First-principles data

Within HSE06 ΔSCF on r²SCAN geometries, the O atom (of those within 4 Å) whose 1s level changes most at an O vacancy holding one H (charge -1; with two electrons trapped on metals) in amorphous InGaZnO4 of low density (5.53 g/cm³) (remark: not checked against measurements; a learned potential made the glass; some sites may ionize in a larger cell; some sites aren't minima in HSE06; some sites include a lasting rearrangement of the glass; most sites are probably less stable than at charge +1) is found to have a site-to-site variation (1σ) in the O 1s core-level shift across 24 sites of 0.60 eV.